Calculations on an O atom (neighbours Ga at 1.86 Å (which has 4 O), In at 2.03 Å (4 O), Zn at 2.14 Å (4 O); 2.02 Å from the defect) at an O vacancy holding one H (charge +1; as H on metal; the missing O was bonded to 1 In, 2 Ga and 1 Zn; nearest metals Ga at 2.0 Å, Ga at 2.0 Å, Zn at 2.1 Å, In at 2.4 Å and Zn at 3.7 Å) in InGaZnO₄ in a low-density amorphous state at 5.24 g/cm³ with r2SCAN (remark: not checked against measurements; a learned potential made the glass; the structure isn't a minimum in HSE06; without the cell's charged background, about 0.2 eV higher per unit of positive charge; with the core hole its sign may differ) yield an O 1s binding energy shift in the initial-state approximation, relative to the O mean in the pristine film of 0.00 eV and an initial-state ΔBE(O 1s) vs. the same atom without the defect of 0.81 eV.